DFT results

free-standing (001) slab of polar orthorhombic (Pca21) Hf₀.₅Zr₀.₅O₂ with 2 cation layers, polarization along c, alternating Hf and Zr planes, 1 F⁻ adsorbed on the positive surface and as many O replaced by F on the negative surface per 26 Å² cell
functional: PBEsol on r²SCAN+rVV10 geometries
remark: not checked against measurements
bulk energy of the parent phase with respect to monoclinic P21/c bulk: 55.8 meV per cation